DFT (r2SCAN) predicts that Li$_{2}$Mn$_{4}$N$_{3}$NaS (space group P4mm) has a ΔH$_{f}$ of -0.54 eV/atom.